{"formula": "a 5-atom Fe cluster on Ti(0001)", "case": "lowest form found, unreacted with the surface", "xc": "RPBE", "remark": "the same calculation in r2SCAN+rVV10 missed its lab check; a larger cell may hold a lower, longer shape; rests on an intact structure that is metastable against reacting with the surface; the slab's magnetism may be an artefact; its magnetic state differs between methods", "energy to split into adsorbed clusters of 3 and 2 atoms [eV]": 0.46}
{"formula": "InAlP2", "sg": "P-4m2, #115", "case": "carbon on the aluminum site", "xc": "HSE06", "distance from the C atom to its nearest neighbour, P (charge +1) [Å]": 1.98, "displacement of the C atom from the lattice site (charge +1) [Å]": 0.00, "distance from the C atom to its nearest neighbour, P (charge 0) [Å]": 1.86, "displacement of the C atom from the lattice site (charge 0) [Å]": 0.62, "distance from the C atom to its nearest neighbour, P (charge -1) [Å]": 1.81, "displacement of the C atom from the lattice site (charge -1) [Å]": 0.83}
{"formula": "clean (001) surface of tetragonal, β-Mo2N-structured W2N", "case": "ordered monolayer of the amine C12H27N (R-NH2 → RNH2*, R = dodecyl), surface density 3.64 molecules per nm², 2 in each cell", "xc": "optB88-vdW on rev-vdW-DF2 geometries", "remark": "this kind of calculation missed its lab check; such changes were mostly too negative; noisy by about 0.05 eV", "change in work function on coating [eV]": -2.23}
{"formula": "Rh(acac)(cod) adsorbed on Rh(111) precovered with 5.7 CO per nm²", "case": "1.57 nm² cell, acac: acetylacetonate, cod: 1,5-cyclooctadiene", "xc": "RPBE//rev-vdW-DF2", "remark": "the same calculation in rev-vdW-DF2 missed its lab check on clean surfaces", "adsorption energy (negative if bound) [eV]": 1.23, "change in adsorption energy from the clean surface (positive if weaker) [eV]": 0.72}
{"formula": "CH3O adsorbed on Ir(111) precovered with 1.9 (MeCp) per nm²", "case": "1.61 nm² cell", "xc": "r2SCAN+rVV10//rev-vdW-DF2", "remark": "the same calculation in rev-vdW-DF2 missed its lab check on clean surfaces; the clean surface's cell may differ in width", "change in adsorption energy from the clean surface (positive if weaker) [eV]": 0.03}
{"formula": "WOF3 + SiCl3F abstraction channel of the gas-phase WOF4 + SiCl3 reaction", "xc": "PBE0-D3(BJ)//ωB97X-D3(BJ)", "remark": "the same calculation in ωB97M-V missed its lab check on activation energies; strong spin-orbit coupling is left out", "activation enthalpy at 298 K (from separated reactants, doublet path) [kJ/mol]": 23.0}
{"formula": "bare InP(110)", "case": "N atom (bonded to 3 H, and to In of the surface) of intact adsorbed NH3, coverage 0.68 per nm²", "xc": "PBEsol ΔSCF on r2SCAN+rVV10 geometries", "remark": "its lab check passed, but had no case like this", "core-level N 1s binding energy (from the vacuum level of the adsorbate-free surface, calibrated to one measured line) [eV]": 405.03}
{"formula": "α-cristobalite SiO2(101) with 4.9 single silanols per nm²", "case": "reaction OH* + EtOH → OEt* + H2O (surface group's replacement), 1.63 nm² cell", "xc": "r2SCAN+rVV10", "remark": "charges from the smooth valence density", "Bader charge of the reacting Si atom at the transition state [e]": 3.25, "Bader charge of the reacting H atom at the transition state [e]": 0.66}